Calculated properties

## Pb3STeSe in C2
GGA-PBEsol results
enthalpy of mixing ΔH_mix from the C2/m end members Pb3SSe2 and Pb3STe2: 10.42 meV/atom

## Pb6S2Te3Se in C2
HSE results
remark: doubtful: the cell and its end members may not have kept one structure
enthalpy of mixing ΔH_mix from the C2/m end members Pb3SSe2 and Pb3STe2: 6.265 meV/atom